uncharged aqueous species [VO(C6H5O2)(OH)2], tetrahedral, singlet, ligand bound by 1 phenolic O, protonated at phenolic O; ligand, in any protonation state: catecholate by B3LYP-D4/C-PCM with 12 explicit outer waters → mean bond length from V to the ligand's phenolic O 1.793 Å, mean V=O distance 1.591 Å, mean bond length ⟨V–OH⟩ 1.752 Å, number of H-bonds donated to outer-shell waters 3, H-bond count with outer waters (solute as acceptor) 4
gaseous SF, name: sulfur monofluoride by PBE0-D3(BJ)//ωB97X-D3(BJ) (remark: not checked against measurements) → vertical IE 10.25 eV, vertical electron affinity 1.97 eV, anion vertical electron detachment energy (VEDE) 2.31 eV
amorphous phase of In-Ga-Zn-O with 4:2:3 cation stoichiometry, In atom (bonded to 6 O; 2.79 Å from the defect) at interstitial H (charge +1; as a hydroxyl; nearest metals Zn at 2.4 Å, Zn at 2.5 Å, Ga at 2.6 Å, In at 2.7 Å and In at 2.8 Å) by DFT (r2SCAN) (remark: such values missed their lab check, which had only other elements; a learned potential made the glass) → ¹¹⁵In C_Q -78 MHz, η (EFG) 0.51
SiO2 on the polar faces of 4H-SiC, added F atom (bonded to 1 Si at 1.57 Å; 3.3 Å into the amorphous SiO2 from the interface at the Si face (0001) of 4H-SiC) at an O dangling bond (backed by one Si) with F in place of the O (charge 0; 3.3 Å into the amorphous SiO2 from the interface at the Si face (0001) of 4H-SiC) in a stack by r²SCAN ΔSCF on HSE06 geometries (remark: atoms' shifts narrowly missed their lab check; one small model of the interface) → F 1s binding energy relative to the 4H-SiC valence band maximum, calibrated to one measured line 685.29 eV
wurtzite Zn0.67Mg0.33O:Na (4.17% of cation sites) with compensating O vacancies (2.08% of O sites), cell and ions relaxed to zero stress, single Zn30Mg16Na2O47 SQS cell by DFT-LDA (remark: not checked against measurements) → basal-plane static dielectric constant at fixed strain 7.41, static relative permittivity εr along c at constant strain 8.68
bare Cu(111), reaction Hhfac → hfac* + H* (by O-H scission; Hhfac = hexafluoroacetylacetone (enol)), 0.88 nm² cell by RPBE//r²SCAN+rVV10 (remark: r2SCAN+rVV10 missed its lab check on barriers) → activation barrier relative to the adsorbed state -0.19 eV, ΔE‡ relative to the separated reactants 1.67 eV
gas-phase dissociative electron attachment e⁻ + GaCl2(Me-amd) → GaCl2 + Me-amd⁻, Me-amd: N,N'-dimethylacetamidinato by ωB97M-V//ωB97X-D3(BJ) (remark: not checked against measurements) → thermodynamic threshold (T = 0 K) 2.43 eV
bare Si(100), with buckled dimers (p(2×2)), C atom (bonded to H and 2 C; one of 2 alike) of intact adsorbed benzene, coverage 0.85 per nm² by r²SCAN ΔSCF on r²SCAN+rVV10 geometries → C 1s XPS binding energy referred to the vacuum level of the surface before adsorption and calibrated to a single measured peak 289.06 eV
elementary step Ru(acac)(CO)* → Ru(CO)* + acac* over Ru(10-11), acac: acetylacetonate by rev-vdW-DF2 (remark: this method puts whole depositions too far uphill) → reaction energy at infinite separation of the adsorbed species -0.13 eV
thermal ALD of IrSi on Si-terminated IrSi(011) (axes b < a < c) from Ir(acac)3, then Si2Cl6, then H2, doses: 10 Pa for 2 s then 100 Pa for 10 s then 100 Pa for 10 s, with 5 s purges, acac: acetylacetonate by a mean-field microkinetic model on rev-vdW-DF2 (worse than guessing on published processes) (remark: this model missed its lab check; growth from the precursor alone may be false; the model has no sink for the precursor's carbon, so any that stays limits growth; no growth of IrSi, with solid SiO2 favoured; that may be false, as this functional puts deposition too far uphill) → net Ir GPC at 100 °C 0.00 atoms/nm², net Si GPC at 100 °C 0.00 atoms/nm²
fluorinated α-Al2O3 (0001) surface with an F coverage of 15.3 nm⁻², reaction Al* + 3 F* + 2 NMe3(g) → Al vacancy + AlF3(NMe3)2(g) at a top Al atom (originally bonded to 3 O and 3 F), 1.37 nm² surface cell by rev-vdW-DF2//r²SCAN+rVV10 (remark: not checked against measurements) → overall reaction energy per removed atom 1.20 eV
amorphous SiO2, reaction Si-O + HBr → Si-Br + H-O of one molecule with one Si-O bond, at one 1.61 Å bond picked as typical, with the attacked Si bonded to 4 O, and the leaving O to 2 Si at an angle of 158° to the bond, with the molecule beside it, before it reacts by r²SCAN+rVV10 (remark: a learned potential made the glass) → atoms-in-molecules (AIM) charge on the Si undergoing attack 3.27 e, QTAIM charge of the leaving O atom -1.64 e, Bader charge of the molecule-derived Br -0.18 e, transferred-H Bader charge 0.19 e
nickel replacing one host atom in the outermost plane of the tantalum (110) surface by BEEF-vdW on rescaled rev-vdW-DF2 geometries (remark: the same calculation in rev-vdW-DF2 missed its lab check on pure metals) → Ni-for-Ta replacement energy (reference states: ferromagnetic solid for Ni, elemental solid for Ta) -0.46 eV, energy of the impurity at this site relative to the same kind of site 4.6 Å deep (negative means more stable here) -0.50 eV
lone Ga atom on free-standing graphene with a V3 trivacancy by rev-vdW-DF2 on r²SCAN+rVV10 geometries (remark: the same calculation in r2SCAN+rVV10 missed its lab check; the path didn't fully converge) → energy at the penetration transition state, referenced to the free atom -3.04 eV, energy difference between the penetration transition state and an adatom on the pristine sheet, positive if the transition state is higher -2.02 eV
gaseous ICl, name: iodine monochloride by binary-encounter-Bethe (BEB) theory on Hartree-Fock orbitals with an ωB97M-V threshold (remark: not checked against measurements) → total electron-impact ionization cross section at 10 eV 0.00433 Å², total electron-impact ionization cross section at 12 eV 0.757 Å², total electron-impact ionization cross section at 15 eV 1.96 Å², total electron-impact ionization cross section at 20 eV 4.16 Å², total electron-impact ionization cross section at 30 eV 6.66 Å², total electron-impact ionization cross section at 50 eV 8.30 Å²
vapor-phase elimination of atomic F from PtF4 to give PtF3 by CCSD(T)//ωB97X-D3(BJ) (remark: not checked against measurements) → D_0 2.94 eV